Simulation summary

With r2SCAN+rVV10//rev-vdW-DF2, we obtain for Al(CH3)2F* dissociation into Al(CH3)F* and CH3* on Pt(111) (remark: the same calculation in rev-vdW-DF2 missed its lab check; a bond is so stretched that an adsorbate may be little more than its pieces; further bonds break past the saddle) an ETS − EIS, with the adsorbed reactant as initial state of 0.09 eV.

With DD-PBE0 on HSE06 geometries, we obtain for the titanium–sulfur complex (TiSi–SC) in 4H-silicon carbide (4H polytype, charge 0, spin 1, on the quasi-cubic site of C and the quasi-cubic site of Si, about C3v symmetry, nucleus: Ti with 4 C at 2.05 to 2.50 Å and 1 S at 2.31 Å, part of the defect and with the most spin) (remark: not checked against measurements) a CQ(⁴⁷Ti) of 21.4 MHz.